Calculated properties

[LAK on r2SCAN geometries] amorphous In-Ga-Zn-O (In:Ga:Zn = 3:1:2), In atom (bonded to 5 O; 2.54 Å from the defect) at an O vacancy (charge 0; the missing O was bonded to 3 In and 1 Zn; nearest metals Zn at 1.6 Å, In at 1.9 Å, In at 2.5 Å, In at 2.9 Å and In at 3.1 Å) (remark: such values missed their lab check, which had only other elements; a learned potential made the glass; it may ionize in a larger cell): quadrupole coupling constant C_Q of ¹¹⁵In = 211 MHz
[r2SCAN] In dangling bond (backed by two As and one O) with added OH near the interface of HfO2 on In-terminated InAs(001), 0.2 Å inside InAs from interface 1, the cation-terminated top InAs (001) surface capped by HfO2 (remark: one site in one model; the passivant also bonds to other atoms; this method missed its lab check): O-H bond length, charge state 0 = 0.977 Å, harmonic O–H stretching wavenumber in charge state 0 = 3476 cm^-1, O-H stretching-mode wavenumber including anharmonicity, charge state 0 = 3209 cm^-1, harmonic O–D stretching frequency, charge state 0 = 2531 cm^-1, ν_anh(O-D), charge 0 = 2390 cm^-1
[r2SCAN on r2SCAN+rVV10 geometries] pristine tungsten (110) substrate, F atom (bonded to C; one of 5 alike) of intact adsorbed hexafluoroacetylacetone (enol), surface coverage 0.88 nm⁻²: ground-state Bader charge of F = -0.68 e, F Bader charge (core-hole state, incl. hole charge) = 0.04 e, Bader electron gain ΔN of the adsorbate in response to core ionization (overestimates the transferred charge) = 0.46, range (max − min) of F 1s shifts over like atoms in the initial-state approximation = 0.71 eV
[detailed balance with unit sticking on optB88-vdW//rev-vdW-DF2] AlCl2I adsorbed on θ-CuAl2(001) with Al termination (remark: the same calculation in rev-vdW-DF2 missed its lab check on binding energies): log10 of the thermal desorption rate constant k_des in s⁻¹ at 200 °C = -4.5, log10 of the thermal desorption rate constant k_des in s⁻¹ at 300 °C = -0.8, log10 of the thermal desorption rate constant k_des in s⁻¹ at 400 °C = 1.7